Simulation summary

| crystal | system | functional | calculated thin-slab E_g including surface states prior to reaction [eV] | E_HOMO − E_vac of the slab before the reaction step [eV] | lowest unoccupied orbital energy of the unreacted slab on the vacuum scale [eV] | calculated HOMO–LUMO gap of the thin slab after reaction (including surface states, any gaseous by-product removed) [eV] | vacuum-aligned highest occupied eigenvalue of the slab in the final state without any gas-phase product [eV] | slab LUMO energy relative to vacuum after the reaction step (any gaseous product removed) [eV] |
|---|---|---|---|---|---|---|---|---|
| α-cristobalite SiO2(101) with a single-silanol density of 4.9 nm⁻² | reaction O-H* + AlMe2Cl → O-AlMe2* + HCl (first ligand exchange), lateral cell size 1.63 nm² | HSE06-D3(BJ)//r²SCAN+rVV10 | 7.75 | -9.19 | -1.44 | 5.66 | -7.12 | -1.46 |